O66.67Hf33.33 glass, rhodium replacing hafnium by HSE06 (remark: this method missed its lab check; a learned potential made the glass) -> standard deviation over sites of the vertical level above valence band (charge 0 to +1) 0.15 eV, standard deviation over sites of the vertical level above valence band (charge 0 to -1) 0.22 eV, standard deviation over sites of the vertical level above valence band (charge -1 to 0) 0.25 eV, standard deviation over sites of the vertical level above valence band (charge -1 to -2) 0.67 eV, standard deviation over sites of the vertical level above valence band (charge -2 to -1) 0.22 eV